| crystal | space group | system | functional | result |
|---|---|---|---|---|
| Cr3Ti2Zr2N7 | R3m | substitutional S on the N site (S_{N}) (site 4 of 7), 14.3% S | PBEsol+DMFT | largest lasting moment of a d shell in the paramagnet 2.680 μB; largest instantaneous moment of a d shell 2.944 μB |
| Mo3W | Fm-3m | - | PBEsol+DMFT | largest lasting moment of a d shell in the paramagnet 0.096 μB; largest instantaneous moment of a d shell 1.745 μB; mass enhancement of the quasiparticles 1.074 |